First-principles data

vdW-DF2 gives tetragonal strontium copper arsenide (SrCuAs) (space group I4_1md, no. 109) a calculated HOMO-LUMO energy gap ΔE_HL of 0.028 eV.
r²SCAN gives the point defect Cu(Ge) (5-fold site) in orthorhombic CaGe2O5 (1/8 substitution) a calculated HOMO-LUMO energy gap ΔE_HL of 0.431 eV.
r2SCAN0 gives triclinic vanadium silver oxide (V2AgO6) (space group P-1, no. 2) a calculated HOMO-LUMO energy gap ΔE_HL of 3.030 eV and a largest atomic spin magnetic moment of 0.590 μ_B.
LDA predicts that the point defect Al(In) in orthorhombic ordered In0.5Ga0.5Sb (space group Pmc2_1, no. 26) (1/8 substitution) (remark: doubtful: the k-points may have missed a band edge, or a crossing of bands) has a calculated HOMO-LUMO energy gap ΔE_HL of 0.055 eV.
r2SCAN+D3(BJ) gives the neutral point defect V(Ga) (site 5 of 8) in monoclinic Ga8PAs4Sb3 (space group Cm, no. 8) (32-atom host supercell) a calculated HOMO-LUMO energy gap ΔE_HL of 0.000 eV.
r²SCAN predicts that the point defect Bi(Pb) (site 2 of 4) in rhombohedral lead tin sulfide (Pb4Sn3S7) (space group R3m, no. 160) (doped with 25% bismuth) has a calculated HOMO-LUMO energy gap ΔE_HL of 0.000 eV.
PBEsol+D3 predicts that chalcopyrite ZnSnAs2 has a calculated HOMO-LUMO energy gap ΔE_HL of 0.020 eV.
rVV10 predicts that Sb substituting for Se in In2TeSe (space group Cm) (1 in 9) has a calculated HOMO-LUMO energy gap ΔE_HL of 0.000 eV.
DD-RSH-CAM+SOC predicts that a neutral Pb vacancy (5-fold site) in Pb2ZrTiO6 (space group Cm) (40-atom cell) has a calculated HOMO-LUMO energy gap ΔE_HL of 2.340 eV.
r²SCAN predicts that orthorhombic Hg3SSeTe (space group Imm2, no. 44) has a calculated HOMO-LUMO energy gap ΔE_HL of 0.000 eV.
HSE gives the point defect Sb(Te) in tetragonal ordered CdS0.8Te0.2 (space group I-4m2, no. 119) (1/5 substitution) a calculated HOMO-LUMO energy gap ΔE_HL of 0.000 eV.
RS-DDH predicts that the neutral point defect Ag(Ga) in monoclinic AgGaSe2O8 (space group C2/m, no. 12) (48-atom host supercell) (remark: doubtful: the k-mesh, or the interpolation on it, may be too coarse) has a calculated HOMO-LUMO energy gap ΔE_HL of 1.055 eV.